Calculated properties

[r²SCAN] CaHg2 in P6/mmm, (0001) surface, ending in Ca over 2 Hg: work function = 2.39 eV
[r²SCAN] D023 hafnium trialuminide, (114) surface, top layer HfAl3, then HfAl3: work function = 4.33 eV
[r²SCAN] Mg4RhIrGe2 in P-6m2, (0001) surface, ending in Mg over RhGe: work function = 2.74 eV
[r²SCAN] Zr-Co-Ir compound Zr2Co3Ir in R-3m, (10-11) surface, top layer Zr, then Co: work function = 3.91 eV